First-principles data

We ran r²SCAN with spin–orbit coupling on CrCo2InC (P4/mmm) and found that its orbital magnetic moment of chromium with spins along c is -0.005 μ_B, its orbital magnetic moment of indium with spins along c is -0.002 μ_B and its Cr orbital moment for magnetization along the a axis is 0.008 μ_B.
When NiPd2F9 (P321) is calculated with r²SCAN+U shifted to the HSE06 gap, the optical absorption coefficient for vertical transitions at a wavelength of 589 nm is 20 per μm.
We ran r²SCAN with spin–orbit coupling on FeNi2ZnN (P4/mmm) and found that its orbital magnetic moment of iron with spins along c is 0.066 μ_B and its Fe orbital moment for magnetization along the a axis is 0.020 μ_B.
When NaFeVS3 (P21/m) is calculated with r²SCAN shifted to the HSE06 gap, the n(589 nm) at 20° from the a axis is 2.46, the index of refraction along b at a wavelength of 589 nm is 3.37 and the refractive index at 589 nm at 43° to the c axis is 4.14.
When HgBeS2 (Pna21) is calculated with r2SCAN meta-GGA, the polaron mass for holes is 1.3 m₀.
We ran r2SCAN meta-GGA on AlAsO4 (I-4) (at 600 K) and found that its phonon thermal conductivity is 6.6 W/(m·K), its isotopically pure κph is 6.6 W/(m·K), its κph with boundary scattering for 100 nm grains is 5.5 W/(m·K), its thermal diffusivity α (lattice only) is 3.0 mm²/s and its heat-capacity-weighted phonon–phonon linewidth in per cent of frequency is 3.1.
We ran r2SCAN meta-GGA on La2Ir2Al (Cmce) and found that its modulus of the iridium nuclear quadrupole coupling e²Qq/h is 536 MHz and its highest-frequency Ir NQR line is 270 MHz.
We ran r²SCAN+rVV10 on Ba4SbP (C2/c) and found that its calculated smallest direct gap is 0.33 eV and its calculated E_gap with SO coupling is 0.19 eV.
We ran r2SCAN meta-GGA on ordered BeSe0.5S0.5 (I-42d) and found that its n (E ⊥ c) is 2.301 and its n (E ∥ c) is 2.302.
When TiFeCo2 (P4/mmm) is calculated with r²SCAN with spin–orbit coupling, the orbital magnetic moment of titanium with spins along c is -0.016 μ_B, the orbital magnetic moment of iron with spins along c is 0.053 μ_B, the Ti orbital moment for magnetization along the a axis is -0.013 μ_B and the Fe orbital moment for magnetization along the a axis is 0.059 μ_B.
When holes in Ca6SnO8 (Fm-3m) is calculated with HSE06 with spin–orbit coupling, the absolute Seebeck coefficient S(T = 900 K) at doping level N = 1e+18 cm⁻³ is 888 uV/K, the absolute Seebeck coefficient S(T = 900 K) at doping level N = 1e+19 cm⁻³ is 690 uV/K, the absolute Seebeck coefficient S(T = 900 K) at doping level N = 1e+20 cm⁻³ is 492 uV/K and the absolute Seebeck coefficient S(T = 900 K) at doping level N = 1e+21 cm⁻³ is 293 uV/K.
We ran r2SCAN meta-GGA on Ho/AlN(0001) and found that its interfacial energy per unit area (γ_int) is 0.07 J m-2.
We ran r2SCAN meta-GGA on CrSbS4 (C2/m) and found that its Néel temperature is 109 K and its spin-wave bandwidth is 52 meV.
We ran r²SCAN with spin–orbit coupling on MoTe2 (P-6m2) (remark: The undoped crystal's own electrons and holes change the coefficient by 10 μV/K or more up to 10¹⁹ per cm³ at 900 K, and the second set's often at heavier doping and lower temperature too. Those values hang on the gap, and on giving electrons and holes the same relaxation time. r2SCAN usually makes a gap too narrow. HSE06 gives these bands a gap of 1.17 eV) and found that its thermoelectric power of the undoped crystal at 900 K with density-of-states scattering is 57 uV/K.
When electrons in Ca5Ta4O15 (P-3c1) is calculated with r²SCAN with spin–orbit coupling, the highest power factor normalised by the relaxation time at room temperature is 10 ×10¹⁰ W/(m K² s), the highest power factor normalised by the relaxation time at 600 K is 22 ×10¹⁰ W/(m K² s) and the highest power factor normalised by the relaxation time at 900 K is 30 ×10¹⁰ W/(m K² s).
When melt-quenched amorphous Ga7Ge30Te63 (at.%) is calculated with r²SCAN with HSE06's shift (remark: a learned potential made the glass; this method failed a lab check: Tauc gap, between like materials), the calculated Eg (Tauc) is 0.554 eV.
When Co7Ir3 (Amm2) is calculated with r²SCAN with spin–orbit coupling, the magnetocrystalline anisotropy constant is 0.75 MJ/m³, the MCA energy is 0.080 meV per magnetic atom, the magnetocrystalline anisotropy field μ₀H_A is 1.3 T, the magnetic hardness parameter κ is 0.66 and the BH_max limit is 427 kJ/m³.
Experimentally, Pb2V2O5(SeO3)2 (triclinic) has a band gap of 2.39 eV. When Pb2V2O5(SeO3)2 (P-1) (on the r2SCAN structure) is calculated with G0W0@PBE, the calculated Eg is 4.07 eV.
When Rb2CoTe3O12 (R-3m) is calculated with r2SCAN meta-GGA, the E_f is -1.27 eV per atom.
We ran r2SCAN meta-GGA on SrAu2In2 (I4/mmm) and found that its modulus of the gold nuclear quadrupole coupling e²Qq/h is 150 MHz and its highest-frequency Au NQR line is 74.9 MHz.
We ran r2SCAN meta-GGA on Ca2CuZn6 (P-3m1) and found that its AU is 9.6.
We ran r2SCAN meta-GGA on SrAu3Zn2 (P6/mmm) and found that its modulus of the gold nuclear quadrupole coupling e²Qq/h is 179 MHz and its highest-frequency Au NQR line is 96.6 MHz.
We ran HSE06 with spin–orbit coupling on the In0.125Al0.6875Ga0.1875N–Al0.75In0.25N heterointerface on GaN(0001) (remark: this method failed a lab check: barrier for holes) and found that its valence band offset (first layer relative to the second layer) is -0.065 eV.
When Na3Np2TiS6 (C2/m) is calculated with r²SCAN shifted to the HSE06 gap, the optical absorption coefficient for vertical transitions at a wavelength of 589 nm is 11 per μm.
We ran r2SCAN meta-GGA on Ti2VSe4 (Cm) and found that its E_hull is 34 meV/atom.
When Mg5Pt (Pmma) is calculated with r2SCAN meta-GGA, the Vzz at the Pt nucleus is 12.0 ×10²¹ V/m² and the asymmetry parameter of the electric field gradient at Pt is 0.14.
When Ir3Au2In8 (Cmmm) is calculated with r2SCAN meta-GGA, the Vzz at the Au nucleus is 4.18 ×10²¹ V/m², the asymmetry parameter of the electric field gradient at Au is 0.06, the modulus of the gold nuclear quadrupole coupling e²Qq/h is 55.3 MHz and the highest-frequency Au NQR line is 27.7 MHz.
When ZrNi5 (P6/mmm) is calculated with r²SCAN with spin–orbit coupling, the Zr orbital moment for magnetization along the a axis is -0.005 μ_B.
We ran r2SCAN meta-GGA on Li7AuN2 (Cmmm) and found that its Vzz at the Au nucleus is 4.56 ×10²¹ V/m², its asymmetry parameter of the electric field gradient at Au is 0.86, its modulus of the gold nuclear quadrupole coupling e²Qq/h is 60.3 MHz and its highest-frequency Au NQR line is 33.7 MHz.
When Y2FeAuC (P4/mmm) is calculated with r2SCAN meta-GGA, the Vzz at the Au nucleus is 2.11 ×10²¹ V/m² and the asymmetry parameter of the electric field gradient at Au is 0.00.
We ran r2SCAN meta-GGA on CoFeCr4S8 (F-43m) and found that its μ_0M_s is 0.24 T.
When a substitutional Sc impurity at the Hf site in HfO2 (Pca21) (in the growth regime where the defect forms most readily) is calculated with r²SCAN with HSE06 band edges, the formation energy ΔEf with the Fermi level at the center of the bandgap is -0.51 eV.